Formula	System	Functional	Remark	Energy of the reaction-path end point relative to the neutral site and H2 at infinite separation [eV]
V_O near the orthorhombic HfO2(100)/amorphous SiO2 interface	3.0 Å into the orthorhombic HfO2 from interface 1, total charge 0, reaction: among the atoms of the O vacancy + H2, a step that breaks Hf-H and forms Hf-H and Hf-H	DFT (r2SCAN)	one path at one site in one model; not checked against measurements	-1.12